Formula & Space group & Case & Method & Remark & Result \\
\hline
Pd$_2$As & Cmc2$_1$, #36 & electrons & HSE06 + spin-orbit coupling & - & highest power factor normalised by the relaxation time at 300 K 0.61 ×10¹⁰ W/(m K² s); highest power factor normalised by the relaxation time at 600 K 0.40 ×10¹⁰ W/(m K² s); highest power factor normalised by the relaxation time at 900 K 0.16 ×10¹⁰ W/(m K² s) \\
Ba$_4$Si$_2$Te$_5$Se$_3$ & P1, #1 & electrons & r2SCAN + spin-orbit coupling & - & highest power factor normalised by the relaxation time at 300 K 8.4 ×10¹⁰ W/(m K² s); highest power factor normalised by the relaxation time at 600 K 18 ×10¹⁰ W/(m K² s); highest power factor normalised by the relaxation time at 900 K 26 ×10¹⁰ W/(m K² s) \\
scotlandite (PbSO$_3$) & - & electrons & r2SCAN + spin-orbit coupling & - & maximum S²σ/τ at 300 K for abs(S) ≥ 100 μV/K 12 ×10¹⁰ W/(m K² s) \\
Ag$_2$Si$_2$O$_5$ & Pbcn, #60 & holes & r2SCAN + spin-orbit coupling & - & highest power factor normalised by the relaxation time at 300 K 10 ×10¹⁰ W/(m K² s); highest power factor normalised by the relaxation time at 600 K 15 ×10¹⁰ W/(m K² s); highest power factor normalised by the relaxation time at 900 K 14 ×10¹⁰ W/(m K² s) \\
BaSb$_2$B$_2$O$_7$ & R32, #155 & electrons & r2SCAN + spin-orbit coupling & - & highest power factor normalised by the relaxation time at 300 K 16 ×10¹⁰ W/(m K² s); highest power factor normalised by the relaxation time at 600 K 31 ×10¹⁰ W/(m K² s); highest power factor normalised by the relaxation time at 900 K 45 ×10¹⁰ W/(m K² s) \\
Ag$_5$PO$_4$F$_2$ & Amm2, #38 & holes & r2SCAN + spin-orbit coupling & The undoped crystal's own electrons and holes change the coefficient by 10 μV/K or more up to 10¹⁸ per cm³ at 300 K, up to 10¹⁹ at 600 K and up to 10²⁰ at 900 K, and the second set's often at heavier doping and lower temperature too. Those values, of which some even have their sign reversed, hang on the gap, and on giving electrons and holes the same relaxation time. r2SCAN usually makes a gap too narrow. HSE06 gives these bands a gap of 1.47 eV & highest power factor normalised by the relaxation time at 300 K 16 ×10¹⁰ W/(m K² s); highest power factor normalised by the relaxation time at 600 K 30 ×10¹⁰ W/(m K² s); highest power factor normalised by the relaxation time at 900 K 36 ×10¹⁰ W/(m K² s) \\
TaLi$_7$O$_6$ & R3, #146 & holes & r2SCAN + spin-orbit coupling & - & highest power factor normalised by the relaxation time at 300 K 6.8 ×10¹⁰ W/(m K² s); highest power factor normalised by the relaxation time at 600 K 17 ×10¹⁰ W/(m K² s); highest power factor normalised by the relaxation time at 900 K 20 ×10¹⁰ W/(m K² s) \\
orthorhombic K2CuTaSe4 & Fddd, #70 & holes & HSE06 + spin-orbit coupling & - & highest power factor normalised by the relaxation time at 300 K 11 ×10¹⁰ W/(m K² s); highest power factor normalised by the relaxation time at 600 K 28 ×10¹⁰ W/(m K² s); highest power factor normalised by the relaxation time at 900 K 42 ×10¹⁰ W/(m K² s) \\
Ti$_3$Ca$_2$O$_8$ & C2/m, #12 & electrons & HSE06 + spin-orbit coupling & - & highest power factor normalised by the relaxation time at 300 K 15 ×10¹⁰ W/(m K² s); highest power factor normalised by the relaxation time at 600 K 32 ×10¹⁰ W/(m K² s); highest power factor normalised by the relaxation time at 900 K 43 ×10¹⁰ W/(m K² s) \\
CoP2 & P21/c & electrons & r2SCAN + spin-orbit coupling & The undoped crystal's own electrons and holes change the coefficient by 10 μV/K or more up to 10¹⁹ per cm³ at 600 K and up to 10²⁰ at 900 K, and the second set's often at heavier doping and lower temperature too. Those values, of which some even have their sign reversed, hang on the gap, and on giving electrons and holes the same relaxation time. r2SCAN usually makes a gap too narrow. HSE06 gives these bands a gap of 0.77 eV & highest power factor normalised by the relaxation time at 300 K 43 ×10¹⁰ W/(m K² s); highest power factor normalised by the relaxation time at 600 K 80 ×10¹⁰ W/(m K² s); highest power factor normalised by the relaxation time at 900 K 100 ×10¹⁰ W/(m K² s) \\
NdBr3 & Cmcm & electrons & r2SCAN + spin-orbit coupling & - & highest power factor normalised by the relaxation time at 300 K 4.5 ×10¹⁰ W/(m K² s); highest power factor normalised by the relaxation time at 600 K 13 ×10¹⁰ W/(m K² s); highest power factor normalised by the relaxation time at 900 K 23 ×10¹⁰ W/(m K² s) \\
BiBa$_2$SbS$_5$ & Cmc2$_1$, #36 & holes & HSE06 + spin-orbit coupling & - & highest power factor normalised by the relaxation time at 300 K 7.2 ×10¹⁰ W/(m K² s); highest power factor normalised by the relaxation time at 600 K 14 ×10¹⁰ W/(m K² s); highest power factor normalised by the relaxation time at 900 K 18 ×10¹⁰ W/(m K² s) \\